Calculated properties

- NbNi$_2$Al$_3$ (space group P4/mmm, #123): GAM formation energy -0.6 eV per atom
- Zn4S2SeTe (space group Pm), +1.6% uniaxial strain along [100], other dimensions held: DD-RSH-CAM computed lowest direct bandgap 2.291 eV
- TiNbGeC (space group P$\bar{3}$m1, #164): GGA-PBEsol V/N 14 Å3/atom
- Al$_2$SeS (space group P2/m, #10): BLYP+D3(BJ) conduction-band effective mass 0.41 m_0
- Zr$_2$AuC (space group P6$_3$/mmc, #194): PET-OMAD-S (machine-learned potential) V/N 17 Å3/atom
- V$_5$Ir (space group Cmmm, #65): optB86b-vdW DOS near E$_F$ (about ±0.2 eV) 0.799 states/eV per atom
- LuFe2Si2 (space group I4/mmm): HSE minimum optical phonon frequency ω$_{min}$ at the Γ point (imaginary modes negative) 112.8 cm^-1
- MgZn5S5Se (space group P3m1), on the lattice of CdZn5S5Se: PBEsol+D3 computed lowest direct bandgap 1.704 eV
- MgBr2 (space group R-3m): r2SCAN+D3(BJ) computed lowest direct bandgap 5.243 eV; vs experimental value: MgBr2 (P-3m1): band gap = 8.2 eV
- Ge7S3Se4 (space group R3m): optPBE-vdW (remark: doubtful: it includes the strain energy of another functional's geometry) formation energy -0.3 eV per atom
- Na$_2$LiAsSe$_4$ (space group I$\bar{4}$, #82): DFT-LDA minimum optical phonon frequency ω$_{min}$ at the Γ point (imaginary modes negative) -39.47 cm^-1
- K$_2$CsSbO$_4$ (space group I$\bar{4}$, #82): PBEsol+D3 computed E$_{gap}$ 2.7 eV